{"formula": "Ti3ReS5Se3", "sg": "P3m1", "xc": "optB88-vdW", "density of electronic states g(E) within roughly 0.4 eV on either side of the Fermi level [states/eV per atom]": 0.424}
{"formula": "NbPt3Se8", "sg": "P2/m", "xc": "r2SCAN+rVV10", "density of electronic states g(E) within roughly 0.4 eV on either side of the Fermi level [states/eV per atom]": 0.361}
{"formula": "MgVPBr", "sg": "P4/mmm", "xc": "r²SCAN", "remark": "doubtful", "density of electronic states g(E) within roughly 0.4 eV on either side of the Fermi level [states/eV per atom]": 0.382}
{"formula": "palladium monosilicide (PdSi)", "sg": "Pmmn", "xc": "DFT-LDA", "density of electronic states g(E) within roughly 0.4 eV on either side of the Fermi level [states/eV per atom]": 0.218}
{"formula": "SiZrTa2O8", "sg": "P-4m2", "xc": "GGA-PBEsol", "density of electronic states g(E) within roughly 0.4 eV on either side of the Fermi level [states/eV per atom]": 0.377}
{"formula": "HfVSn2S8", "sg": "C2/m", "case": "on the lattice of TiVSn2S8", "xc": "DFT-LDA", "density of electronic states g(E) within roughly 0.4 eV on either side of the Fermi level [states/eV per atom]": 0.396, "near-E_F spin polarization [%]": 37.81, "highest spin magnetic moment among all atomic sites [Bohr magnetons]": 0.859}
{"formula": "Au2V3S6Te", "sg": "P-62m", "case": "on the lattice of Ag2V3S6Te", "xc": "GGA-PBEsol", "remark": "doubtful: the average over energy may be far from the value at the Fermi level itself, and can even change the other way", "density of electronic states g(E) within roughly 0.4 eV on either side of the Fermi level [states/eV per atom]": 0.415}
{"formula": "MoW2S9", "sg": "Cmmm", "case": "at 3 GPa", "xc": "GGA-PBE", "density of electronic states g(E) within roughly 0.4 eV on either side of the Fermi level [states/eV per atom]": 0.635}
{"formula": "Ir5NiGe3Si3", "sg": "Imm2", "xc": "GGA-PBEsol", "density of electronic states g(E) within roughly 0.4 eV on either side of the Fermi level [states/eV per atom]": 0.378}
{"formula": "TaTi2Si3C6", "sg": "P3m1", "xc": "r²SCAN", "remark": "doubtful: the average over energy may be far from the value at the Fermi level itself, and can even change the other way", "density of electronic states g(E) within roughly 0.4 eV on either side of the Fermi level [states/eV per atom]": 0.167}
{"formula": "WMo2N3", "sg": "C2/m", "case": "+2.4% uniaxial strain along [001]", "xc": "GGA-PBEsol", "density of electronic states g(E) within roughly 0.4 eV on either side of the Fermi level [states/eV per atom]": 0.478, "ΔE vs. the undeformed cell [meV atom⁻¹]": 11.78, "σ_uniaxial (tensile > 0) [GPa]": 15.94}
{"formula": "Mn3Ni9Ga4", "sg": "P4/mmm", "case": "-1.6% biaxial strain in the (001) plane", "xc": "GGA-PBE", "density of electronic states g(E) within roughly 0.4 eV on either side of the Fermi level [states/eV per atom]": 0.596, "near-E_F spin polarization [%]": -17.10, "highest spin magnetic moment among all atomic sites [Bohr magnetons]": 3.344, "ΔE vs. the undeformed cell [meV atom⁻¹]": 2.736, "avg. in-plane stress (+ = tension) [GPa]": -2.202}